Calculations on gaseous InBr3(thf) (name: tribromo(tetrahydrofuran)indium) with ωB97X-D3(BJ) yield a largest Br–In–O bond angle of 100 degrees.